Calculations on Lu4Te3SO3 (C2, monoclinic) with DFT-r2SCAN (remark: doubtful: the cell and its end members may not have kept one structure) yield a ΔH_mix relative to Lu4Te3S4 (C2/m) and Lu4Te3O4 (C2/m) of 60.19 meV/atom.